orthorhombic Pb$_{3}$SSe$_{2}$ [Immm, no. 71] (+2.4% biaxial strain in the (001) plane, other dimensions held) was studied in GGA-PBE, where its mean NN distance equals 3.089 angstrom, its min. S–1NN distance equals 3.053 angstrom and its longest S–X distance (X = first-shell neighbor) equals 3.152 angstrom.